First-principles data

Task: estimate the HSE06 result for a Ge dangling bond back-bonded to three Ge atoms near the HfO2/Ge(001) interface (0.7 Å into the Ge from interface 2, the lower (001) face of Ge against HfO2, total charge +1, reaction: Ge-H + H on an anion → bare Ge + H2) (remark: one path at one site in one model; the end was held apart, and is no minimum; the H2 is bound to the site; a doubtful saddle; no saddle lies above both ends; not checked against measurements).
Answer: reverse barrier 0.00 eV